Calculated properties

Re diffusion along the coincidence interface of Ir(111) with Ti-terminated TiN(111), matched at 16:13 surface cells, rotated by 13.9°, TiN strained by 0.8% and 0.8% / RPBE (remark: the same calculation in r2SCAN missed its lab check; an idealized interface) / E(substitutional Re) − E(most stable Re state there): 0.00 eV